Q: What does PBE give for a substitutional Ti impurity at the Sc site (Ti_Sc) in scandium monosulphide (ScS) [R-3m] (+3% equibiaxial strain parallel to (111), Ti doping level 6.25%)?
A: The lattice constant a is 3.803 Å, the lattice constant c is 8.704 Å, the mean distance from the doped site to its 6 nearest neighbours is 2.600 Å and the change in volume per atom is -0.542 %.

Q: What does HSE06 give for the (0001) face of alpha-quartz germanium oxide (9.6 Å thick layer)?
A: The ionization potential is 9.60 eV.

Experiment gives AlAu (phase not stated) a formation enthalpy of -18.5 kcal/mol, or -0.401 eV/atom (298 K).
Task: estimate the PBE result for AlAu [P2_1/m].
Answer: energy of formation -0.41 eV per atom

Task: estimate the MS2 result for ordered BiSeI0.5Br0.5 [Pmn2_1] (remark: doubtful: it relaxed to a cell whose proportions differ from the given one's by over 8%).
Answer: mean electron mass 0.46 electron masses

Task: estimate the PBE result for a substitutional Pt impurity at the Pd site (Pt_Pd) in beta-PdZn [P4/mmm] (sublattice concentration 1/16).
Answer: substitution energy -0.04 eV

Task: estimate the LDA result for the (0 1 0) face of TaTiSi4 [P2_1/m] (3.6 Å thick layer).
Answer: surface energy 1.92 J/m²

In the lab, Te (P3121) shows an electron affinity of 4.6 eV.
Q: What does SCAN give for the (0001) surface of Te [P3121] (6.0 Å film)?
A: The electron affinity is 5.25 eV.

Task: estimate the LDA result for the (1 0 0) face of Pb3STe2 [I4/mmm] (11.1 Å thick layer) (remark: doubtful: it includes the strain energy of another functional's geometry).
Answer: surface energy 0.46 J/m²

When Ag (Fm-3m) is measured, the mean surface energy is 1.14 J/m² (crystal-vapor).
Task: estimate the PW91 result for the (0001) face of 4H-metallic silver (4.8 Å thick layer) (remark: doubtful: it includes the strain energy of another functional's geometry).
Answer: surface energy 0.74 J/m²

Task: estimate the PBEsol result for neutral In on the Te site (In_Te) (site 2 of 2) in tetraindium tritelluride (In4Te3) [R-3m] (Te-rich limit, 28-atom supercell).
Answer: defect formation energy 1.32 eV

Task: estimate the PBE result for neutral interstitial Ge (Ge_i) in ordered Si0.5Ge0.5 [P3m1] (Ge-rich limit, 32-atom supercell) (remark: doubtful: it includes the strain energy of another functional's geometry).
Answer: defect formation energy 3.89 eV

Task: estimate the HSE06@PBE result for Cs6OCl4 [R-3c].
Answer: calculated band gap 3.71 eV

Task: estimate the LDA result for the (010) surface of CoNiRu [Imm2] (5.3 Å film).
Answer: work function 5.04 eV

Task: estimate the LDA result for ordered Mg0.5Zn0.5SiO3 [Cm] (remark: doubtful: it includes the strain energy of another functional's geometry).
Answer: energy of formation -2.83 eV per atom

Q: What does r2SCAN give for BeGeAs2 [R3m] (remark: doubtful: it includes the strain energy of another functional's geometry)?
A: The energy of formation is -0.19 eV per atom.

Task: estimate the PET-OMat-S (machine-learned potential) result for a substitutional Zn impurity at the In site (Zn_In) (site 1 of 2) in Al3In2ScN6 [P3m1] (sublattice concentration 1/6).
Answer: substitution energy 0.62 eV

Q: What does PBEsol give for AgMg2 [P63/mmc]?
A: The bulk modulus is 36 GPa.

Task: estimate the PBE result for the (11-20) face of MoSiC2 [P3m1] (7.8 Å thick layer).
Answer: density of states within about 0.2 eV of the Fermi level 0.506 states/eV per atom

Task: estimate the PBEsol result for ZrGeSi4N8 [Pm].
Answer: hole mass (harmonic mean over directions) 1.287 m_e

Q: What does PBE give for a substitutional Nb impurity at the Zr site (Nb_Zr) in zirconium diphosphide (ZrP2) [Pnma] (sublattice concentration 1/8)?
A: The density of states within about 0.4 eV of the Fermi level is 0.237 states/eV per atom.

Q: What does MEAM (force field) give for the (10-10) face of NiPd5 [P-3m1] (7.2 Å thick layer)?
A: The surface energy is 1.62 J/m².

Q: What does LDA give for a neutral Ta-site vacancy (V_Ta) (site 2 of 3) in Al2Ta3TiC2 [P3m1] (supercell of 32 atoms)?
A: The density of states within about 0.4 eV of the Fermi level is 0.360 states/eV per atom.

Task: estimate the PBEsol result for the (001) surface of YTaO4 [P21] (5.3 Å film).
Answer: ionization potential 3.58 eV

Q: What does PBE give for ordered In2.5Al0.5N2As [Cm]?
A: The volume is 18.6 Å³ per atom.